Computed values

formula	symmetry	theory	remark	energy relative to the composition-weighted average of Sn$_{2}$S$_{3}$Se and Sn$_{2}$S$_{3}$Te in their R$\bar{3}$m forms [meV/atom]
Sn4S6TeSe	R3m	B3LYP	doubtful: it includes the strain energy of another functional's geometry	4.043